First-principles data

| Formula | Symmetry | measured | Functional | Shear modulus G [GPa] | Elastic modulus (E) [GPa] | Poisson's ratio | Volumetric mass density [g cm⁻³] | Bulk modulus [GPa] | Universal anisotropy factor AU |
|---|---|---|---|---|---|---|---|---|---|
| La2PdSb2 | No. 186 | - | r²SCAN+rVV10 | 33.5 | 87.1 | 0.30 | 7.18 | 70.8 | 0.34 |
| double perovskite Cs2NaBiCl6 | - | - | r²SCAN+rVV10 | 13.0 | 32.9 | 0.27 | 3.78 | 23.6 | 0.64 |
| ZrZnAl | P-6m2 | - | DFT-r2SCAN | 87.9 | 211 | 0.20 | 5.84 | 116 | 0.26 |
| Y2Fe5Al5 | No. 47 | - | DFT-r2SCAN | 67.9 | 167 | 0.23 | 5.04 | 101 | 0.28 |
| chalcopyrite MgSiAs2 | - | - | DFT-r2SCAN | 32.3 | 83.2 | 0.29 | 3.59 | 65.1 | 1.1 |
| BaLaAgSe3 | No. 63 | - | r²SCAN+rVV10 | 19.9 | 52.2 | 0.31 | 6.01 | 45.0 | 2.4 |
| HfZrGe4 | Amm2 | - | DFT-r2SCAN | 77.6 | 191 | 0.23 | 8.60 | 118 | 0.21 |
| La2SnSi2 | No. 127 | - | DFT-r2SCAN | 29.0 | 75.8 | 0.31 | 5.86 | 64.4 | 1.3 |
| Ti2MnRh2CuAl2 | No. 115 | - | DFT-r2SCAN | 101 | 258 | 0.28 | 7.30 | 193 | 0.14 |
| FeCo3 | No. 129 | - | DFT-r2SCAN | 111 | 282 | 0.27 | 8.64 | 202 | 0.86 |
| CaRhBN | No. 129 | - | DFT-r2SCAN | 70.8 | 183 | 0.29 | 5.37 | 149 | 0.75 |
| ScRhIrIn | F-43m | - | DFT-r2SCAN | 82.0 | 213 | 0.30 | 11.5 | 179 | 0.37 |
| Ni7SbP2 | No. 139 | - | DFT-r2SCAN | 62.7 | 170 | 0.35 | 8.21 | 195 | 1.3 |
| Ca2ScPt2 | No. 15 | - | DFT-r2SCAN | 20.8 | 56.4 | 0.36 | 7.09 | 61.4 | 1.5 |
| sodalite-type Ca4Al6O13 | - | density 2.5 g/cm³ (sodalite type, single crystal, directly measured density) | DFT-r2SCAN | 35.3 | 94.9 | 0.34 | 2.59 | 101 | 0.09 |
| Ti4Mo2Si5 | No. 72 | - | DFT-r2SCAN | 124 | 304 | 0.22 | 5.45 | 182 | 0.04 |